Formula; Space group; Theory; Remark; Result
YZnSn2; P4/mmm; DFT-r2SCAN; -; "elastic constant (C11) 88.5 GPa; elastic constant (C12) 60.3 GPa; elastic constant (C13) 49.2 GPa; elastic constant (C33) 103 GPa; elastic constant (C44) 21.2 GPa; elastic constant (C66) 35.9 GPa"
Y4InGe3; Pmm2; DFT-r2SCAN; -; "elastic constant (C11) 143 GPa; elastic constant (C12) 63.3 GPa; elastic constant (C13) 27.4 GPa; elastic constant (C22) 137 GPa; elastic constant (C23) 38.4 GPa; elastic constant (C33) 171 GPa"
CuH10C10P2O2I; C2; r2SCAN+rVV10; -; "elastic constant (C44) 3.8 GPa; elastic constant (C55) 4.6 GPa; elastic constant (C66) 8.9 GPa; elastic constant (C15) -4.9 GPa; elastic constant (C25) -1.1 GPa; elastic constant (C35) -0.7 GPa"
C20H22N2O10; P-1; r2SCAN+rVV10; -; "elastic constant (C44) 8.7 GPa; elastic constant (C55) 9.0 GPa; elastic constant (C66) 19.7 GPa; elastic constant (C14) -0.1 GPa; elastic constant (C15) 1.6 GPa; elastic constant (C16) -14.9 GPa"
C8H13NO3S; P21; r2SCAN+rVV10; -; "elastic constant (C44) 8.3 GPa; elastic constant (C55) 7.4 GPa; elastic constant (C66) 12.9 GPa; elastic constant (C15) 0.4 GPa; elastic constant (C25) -0.6 GPa; elastic constant (C35) -1.4 GPa"
C6H4CuN4O2; P21/c; r2SCAN+rVV10; -; "elastic constant (C11) 30.6 GPa; elastic constant (C12) 17.4 GPa; elastic constant (C13) 15.4 GPa; elastic constant (C22) 24.9 GPa; elastic constant (C23) 19.7 GPa; elastic constant (C33) 40.2 GPa"
V4SiC2P; P-6m2; DFT-r2SCAN; -; "elastic constant (C11) 340 GPa; elastic constant (C12) 146 GPa; elastic constant (C13) 173 GPa; elastic constant (C33) 360 GPa; elastic constant (C44) 211 GPa"
BaCaSn; Pnma; DFT-r2SCAN; -; "elastic constant (C44) 25.9 GPa; elastic constant (C55) 17.9 GPa; elastic constant (C66) 24.1 GPa"
Sc6P2S; P21/c; DFT-r2SCAN; -; "elastic constant (C11) 120 GPa; elastic constant (C12) 66.3 GPa; elastic constant (C13) 34.6 GPa; elastic constant (C22) 168 GPa; elastic constant (C23) 63.2 GPa; elastic constant (C33) 143 GPa"
monoclinic thulium nickelate; -; r2SCAN+U; -; "elastic constant (C44) 118 GPa; elastic constant (C55) 82.4 GPa; elastic constant (C66) 107 GPa; elastic constant (C15) -0.7 GPa; elastic constant (C25) -4.4 GPa; elastic constant (C35) 7.9 GPa"
Zr2Pd3Au; P4mm; DFT-r2SCAN; -; "elastic constant (C11) 215 GPa; elastic constant (C12) 150 GPa; elastic constant (C13) 118 GPa; elastic constant (C33) 285 GPa; elastic constant (C44) 61.1 GPa; elastic constant (C66) 98.2 GPa"
NbP2; C2/m; DFT-r2SCAN; -; elastic constant (C46) 22.6 GPa
HfPd3Pt4; Immm; DFT-r2SCAN; -; "elastic constant (C44) 96.1 GPa; elastic constant (C55) 106 GPa; elastic constant (C66) 121 GPa"
Ba8IrPt2; C2/m; DFT-r2SCAN; -; elastic constant (C46) 0.9 GPa
Cu4AuZn8; I4/mmm; DFT-r2SCAN; -; "elastic constant (C11) 213 GPa; elastic constant (C12) 63.5 GPa; elastic constant (C13) 67.1 GPa; elastic constant (C33) 182 GPa; elastic constant (C44) 49.5 GPa; elastic constant (C66) 34.0 GPa"
Cs4RhO5; I4; DFT-r2SCAN; -; elastic constant (C16) 5.4 GPa
Mg4In3; Immm; DFT-r2SCAN; -; "elastic constant (C11) 70.3 GPa; elastic constant (C12) 32.7 GPa; elastic constant (C13) 34.8 GPa; elastic constant (C22) 81.7 GPa; elastic constant (C23) 30.4 GPa; elastic constant (C33) 70.6 GPa"
La5GeTe4; I4/m; r2SCAN+rVV10; -; elastic constant (C16) 22.9 GPa
C9H16B9CoP2; P-1; r2SCAN+rVV10; -; "elastic constant (C11) 18.3 GPa; elastic constant (C12) 6.9 GPa; elastic constant (C13) 6.3 GPa; elastic constant (C22) 23.8 GPa; elastic constant (C23) 7.8 GPa; elastic constant (C33) 19.2 GPa"
cadmium oxide; P42/mnm; DFT-r2SCAN; -; "elastic constant (C11) 89.0 GPa; elastic constant (C12) 82.4 GPa; elastic constant (C13) 102 GPa; elastic constant (C33) 164 GPa; elastic constant (C44) 15.1 GPa; elastic constant (C66) 27.0 GPa"
DyFeGe2O7; C2/m; r2SCAN+U; elastically unstable; "elastic constant (C44) 15.3 GPa; elastic constant (C55) 59.6 GPa; elastic constant (C66) 51.3 GPa; elastic constant (C15) -22.3 GPa; elastic constant (C25) -27.4 GPa; elastic constant (C35) -12.1 GPa"
C15H16N2; P-1; r2SCAN+rVV10; -; "elastic constant (C24) -1.4 GPa; elastic constant (C25) 0.7 GPa; elastic constant (C26) -0.3 GPa; elastic constant (C34) 3.0 GPa; elastic constant (C35) -3.8 GPa; elastic constant (C36) -0.9 GPa"
Ba2Co5Ge4; C2/m; DFT-r2SCAN; -; "elastic constant (C44) 48.4 GPa; elastic constant (C55) 25.3 GPa; elastic constant (C66) 30.2 GPa; elastic constant (C15) -5.6 GPa; elastic constant (C25) -7.6 GPa; elastic constant (C35) 10.5 GPa"
SmCu2Si2; I4/mmm; DFT-r2SCAN; -; "elastic constant (C11) 226 GPa; elastic constant (C12) 54.6 GPa; elastic constant (C13) 83.4 GPa; elastic constant (C33) 211 GPa; elastic constant (C44) 96.2 GPa; elastic constant (C66) 70.3 GPa"
C12H9Ag3As2N2O12; P-1; r2SCAN+rVV10; -; "elastic constant (C45) 3.0 GPa; elastic constant (C46) 1.5 GPa; elastic constant (C56) -0.4 GPa"
Mg(BF4)F; C2/c; DFT-r2SCAN; -; elastic constant (C46) -2.0 GPa
silver titanium phosphate; R-3c; DFT-r2SCAN; -; "elastic constant (C11) 232 GPa; elastic constant (C12) 105 GPa; elastic constant (C13) 99.0 GPa; elastic constant (C33) 192 GPa; elastic constant (C44) 56.1 GPa; elastic constant (C14) -11.0 GPa"
Ca3GeN; Pm-3m; DFT-r2SCAN; -; "elastic constant (C11) 112 GPa; elastic constant (C12) 35.0 GPa; elastic constant (C44) 45.6 GPa"
Ca6TeSe5; C2/m; r2SCAN+rVV10; -; "elastic constant (C11) 95.5 GPa; elastic constant (C12) 25.5 GPa; elastic constant (C13) 32.7 GPa; elastic constant (C22) 95.3 GPa; elastic constant (C23) 32.5 GPa; elastic constant (C33) 88.6 GPa"
C5H10F2N2; C2/c; r2SCAN+rVV10; -; elastic constant (C46) 2.2 GPa
Ni9In2Ga; P4/mmm; DFT-r2SCAN; -; "elastic constant (C11) 243 GPa; elastic constant (C12) 149 GPa; elastic constant (C13) 152 GPa; elastic constant (C33) 239 GPa; elastic constant (C44) 115 GPa; elastic constant (C66) 115 GPa"
CrB-type yttrium monosilicide; Cmcm; DFT-r2SCAN; -; "elastic constant (C44) 51.7 GPa; elastic constant (C55) 104 GPa; elastic constant (C66) 63.7 GPa"